With r2SCAN+rVV10, we obtain for cation-codoped polar orthorhombic HfO2 containing La (6.25% of cation sites) and Ta (6.25% of cation sites) (film orientation (001), biaxial strain 0%, alloy model: one Hf28La2Ta2O64 SQS, domain state: single, tensor axes: 1 = long axis, 3 = P direction from the fluorite reference) (remark: not checked against measurements) a piezoelectric constant e33 of -1.56 C/m², a piezoelectric constant e31 of -1.83 C/m², a piezoelectric constant e32 of -1.44 C/m², a piezoelectric constant e15 of -0.26 C/m² and a piezoelectric constant e24 of 0.67 C/m².
Calculations on titanium-doped ZrO2 in the polar Pca2_1 phase, Ti on 6.25% of cation sites (film orientation (001), biaxial strain -2%, alloy model: one Zr30Ti2O64 SQS, domain state: single, tensor axes: 1 = long axis, 3 = P direction from the fluorite reference) with r2SCAN+rVV10 (remark: not checked against measurements) yield a piezoelectric constant e33 of -1.02 C/m², a piezoelectric constant e31 of -1.23 C/m², a piezoelectric constant e32 of -2.23 C/m², a piezoelectric constant e15 of -0.14 C/m² and a piezoelectric constant e24 of 0.90 C/m².
Calculations on wurtzite AlN co-doped with In (4.17% of cation sites) and Lu (4.17% of cation sites) (fully relaxed, single Al44In2Lu2N48 SQS, single domain) with HSE06 (remark: not checked against measurements) yield a piezoelectric constant e33 of 1.58 C/m², a piezoelectric constant e31 of -0.62 C/m², a piezoelectric constant e15 of -0.33 C/m² and a piezoelectric constant e31,f of a clamped film of -1.13 C/m².
With PBEsol, we obtain for wurtzite GaN containing 8.33 at.% gadolinium relative to total cations ((0001) film, εxx = εyy = +1%, single SQS cell (Ga44Gd4N48), single ferroelectric domain) (remark: not checked against measurements) a piezoelectric constant e33 of 1.19 C/m², a piezoelectric constant e31 of -0.40 C/m², a piezoelectric constant e15 of -0.24 C/m² and a piezoelectric constant e31,f of a clamped film of -0.79 C/m².
With HSE06, we obtain for wurtzite Al0.75Sc0.25N containing 12.5 at.% lutetium relative to total cations (fully relaxed, single Al30Sc12Lu6N48 SQS, single domain) (remark: not checked against measurements) a piezoelectric constant e33 of 2.64 C/m², a piezoelectric constant e31 of -0.76 C/m², a piezoelectric constant e15 of -0.23 C/m² and a piezoelectric constant e31,f of a clamped film of -2.52 C/m².
With r2SCAN+rVV10, we obtain for wurtzite GaN containing 8.33 at.% yttrium relative to total cations ((0001) film, εxx = εyy = -2%, single SQS cell (Ga44Y4N48), single ferroelectric domain) (remark: not checked against measurements) a piezoelectric constant e33 of 0.78 C/m², a piezoelectric constant e31 of -0.67 C/m², a piezoelectric constant e15 of -0.46 C/m² and a piezoelectric constant e31,f of a clamped film of -0.93 C/m².
With PBEsol, we obtain for polar orthorhombic (Pca21) ZrO2 with In on 12.5% of the cation sites and compensating vacancies on 3.12% of the O sites (stress-free, one quasi-random Zr28In4O62 cell, single domain, axis 1 the long one and 3 along the polarization as counted from fluorite) (remark: not checked against measurements) a piezoelectric constant e33 of -1.31 C/m², a piezoelectric constant e31 of -1.39 C/m², a piezoelectric constant e32 of -1.45 C/m², a piezoelectric constant e15 of -0.14 C/m² and a piezoelectric constant e24 of 0.69 C/m².
With PBEsol, we obtain for cation-codoped polar orthorhombic Hf0.5Zr0.5O2 containing La (12.5% of cation sites) and Nb (12.5% of cation sites) (zero stress, single Hf12Zr12La4Nb4O64 SQS, single domain, axis 1 ∥ long axis, axis 3 ∥ P (fluorite reference)) (remark: not checked against measurements; linear only in small strains) a piezoelectric constant e33 of -4.74 C/m², a piezoelectric constant e31 of -4.47 C/m², a piezoelectric constant e32 of -2.48 C/m², a piezoelectric constant e15 of -0.36 C/m² and a piezoelectric constant e24 of 0.98 C/m².
Calculations on cation-codoped polar orthorhombic ZrO2 containing Ga (6.25% of cation sites) and Ta (6.25% of cation sites) (zero stress, single Zr28Ga2Ta2O64 SQS, single domain, axis 1 ∥ long axis, axis 3 ∥ P (fluorite reference)) with r2SCAN+rVV10 (remark: not checked against measurements) yield a piezoelectric constant e33 of -1.88 C/m², a piezoelectric constant e31 of -2.45 C/m², a piezoelectric constant e32 of -2.22 C/m², a piezoelectric constant e15 of -0.36 C/m² and a piezoelectric constant e24 of 0.86 C/m².
With PBEsol, we obtain for ZrO2 (polar orthorhombic Pca2₁) doped with Mg on 3.12% of the cation sublattice and charge-balanced by vacancies on 1.56% of O sites (film orientation (001), biaxial strain -2%, alloy model: one Zr31MgO63 SQS, domain state: single, tensor axes: 1 = long axis, 3 = P direction from the fluorite reference) (remark: not checked against measurements; functionals disagree widely) a piezoelectric constant e33 of -0.67 C/m².
Calculations on Hf0.5Zr0.5O2 (polar orthorhombic Pca2₁) doped with Al on 6.25% of the cation sublattice and charge-balanced by vacancies on 1.56% of O sites (film orientation (001), biaxial strain 0%, alloy model: one Hf15Zr15Al2O63 SQS, domain state: single, tensor axes: 1 = long axis, 3 = P direction from the fluorite reference) with r2SCAN (remark: not checked against measurements) yield a piezoelectric constant e33 of -1.13 C/m², a piezoelectric constant e31 of -1.81 C/m², a piezoelectric constant e32 of -1.57 C/m², a piezoelectric constant e15 of -0.29 C/m² and a piezoelectric constant e24 of 0.97 C/m².
With r2SCAN, we obtain for wurtzite Ga0.75Sc0.25N containing 16.7 at.% gadolinium relative to total cations (fully relaxed, single Ga28Sc12Gd8N48 SQS, single domain) (remark: not checked against measurements) a piezoelectric constant e33 of 2.00 C/m², a piezoelectric constant e31 of -0.55 C/m², a piezoelectric constant e15 of -0.27 C/m² and a piezoelectric constant e31,f of a clamped film of -1.74 C/m².